Simulation summary

BaSr2Ge3O9 (space group P4/mmm), +3% biaxial strain parallel to (110) by r2SCAN -> DOS within ~0.4 eV of EF 0.164 states/eV per atom, strain energy Es 23.97 meV atom⁻¹, average of the two in-plane principal stresses (tension taken as positive) 10.96 GPa
TiW3Al2C2 (titanium tungsten aluminum carbide) (space group P-3m1), P-3m1 configuration, 0% heteroatomic pairs by PBEsol -> DOS within ~0.4 eV of EF 0.493 states/eV per atom, relative energy vs. P3m1 ordering 50.78 meV atom⁻¹
Cr2MnSb3 (chromium manganese antimonide) (space group P-3m1) by LDA -> DOS within ~0.4 eV of EF 0.744 states/eV per atom, spin polarization P close to the Fermi level 1.73 %, highest spin moment of any atom 2.644 Bohr magnetons
NbWTi2O8 (niobium tungsten titanium oxide) (space group Pm) by PBE -> DOS within ~0.4 eV of EF 0.423 states/eV per atom
Li6SiWS8 (space group P-42m) by PBEsol -> DOS within ~0.4 eV of EF 0.459 states/eV per atom
ordered Ta0.25Nb0.75Co2 (space group R3m) by PBEsol -> DOS within ~0.4 eV of EF 1.550 states/eV per atom, spin polarization P close to the Fermi level -6.01 %, highest spin moment of any atom 0.252 Bohr magnetons
AlInB2Sb4 (space group P-4m2), +1% biaxial strain parallel to (110) by r2SCAN -> DOS within ~0.4 eV of EF 0.103 states/eV per atom
ordered Ge0.75Si1.25C (space group P3m1) by PBE -> DOS within ~0.4 eV of EF 0.170 states/eV per atom
orthorhombic As, at a pressure of 2 GPa by r²SCAN+rVV10 -> DOS within ~0.4 eV of EF 0.106 states/eV per atom
Hf3Nb3CrN7 (space group Cm), -1.5% biaxial strain in the (010) plane by PBE -> DOS within ~0.4 eV of EF 0.302 states/eV per atom
MnIr6Ni5 (space group P4/mmm) by vdW-DF-cx -> DOS within ~0.4 eV of EF 1.411 states/eV per atom, spin polarization P close to the Fermi level 0.58 %, highest spin moment of any atom 0.833 Bohr magnetons
TaW3S4Se4 (space group P3m1) by PBE+D3(BJ) -> DOS within ~0.4 eV of EF 0.183 states/eV per atom